Simulation summary

ZrSn2SSe5 (space group P3m1) by r2SCAN+rVV10 -> formation energy -0.86 eV atom⁻¹
MgSc4Ag2Zn (space group R-3m) by vdW-DF2 -> formation energy -0.23 eV atom⁻¹